| crystal | space group | functional | electronic density of states near the Fermi level (within about 0.4 eV) [states/eV per atom] |
|---|---|---|---|
| Al3 Cu1 Ni1 | Cmcm, No. 63 | r2SCAN+rVV10 | 0.366 |